* wurtzite AlN, Tc(Al), charge -1, spin 5/2, about C3v symmetry, nucleus: Al with 4 N at 1.84 to 1.91 Å, 3.12 Å from the atom with the most spin, mean of 6 alike: PBEsol on HSE06 geometries quadrupole coupling constant C_Q(²⁷Al) -4.05 MHz, net unpaired spin inside the atomic Voronoi polyhedron 0.039 electrons